Calculated properties

Calculations on a free-standing (011) film of 8 cation layers cut from polar orthorhombic (Pca21) ZrO2 (polar axis c, with 1 × (O replaced by NH) on each face per 38 Å² cell) with r2SCAN+rVV10 (remark: not checked against measurements; includes the effect of the field from its faces' net charge; it may have no barrier to the lower form; only metastable) yield an excess stress per face along the cell's 5.27 Å edge (positive if tensile) of -1.83 N/m, an excess stress per face perpendicular to the cell's 5.27 Å edge (positive if tensile) of 2.42 N/m and a magnitude of the shear excess stress per face along the cell's 5.27 Å edge of 2.05 N/m.